When monoclinic La2RhPt (P2_1/m, #11) is calculated with r2SCAN, the elastic constant (C11) is 99.8 GPa, the elastic constant (C12) is 78.5 GPa, the elastic constant (C13) is 60.8 GPa, the elastic constant (C22) is 110 GPa, the elastic constant (C23) is 81.1 GPa and the elastic constant (C33) is 117 GPa.